Calculations on MgZnZr2Bi2 (Imma) with DFT (r2SCAN) yield a mean nearest-neighbour (NN) distance of zinc for a coordination number of 9 of 3.046 Å.

With DFT (r2SCAN), we obtain for orthorhombic Mn$_{2}$ZnGaGe$_{2}$ (Cmcm) a mean nearest-neighbour (NN) distance of zinc for a coordination number of 9 of 2.676 Å.